Computed values

r2SCAN predicts that Zr3NbSb in C2/m has a reflectance at 450 nm of 54 %, a reflectance at 550 nm of 58 %, a reflectance at 633 nm of 59 % and a reflectance at 650 nm of 59 %.

r2SCAN+rVV10 predicts that Ba6P2I3Br in C2/m has a single-crystal elastic constant C44 of 25.4 GPa, a single-crystal elastic constant C55 of 25.5 GPa, a single-crystal elastic constant C66 of 17.4 GPa, a single-crystal elastic constant C15 of -11.9 GPa, a single-crystal elastic constant C25 of 11.9 GPa and a single-crystal elastic constant C35 of 0.4 GPa.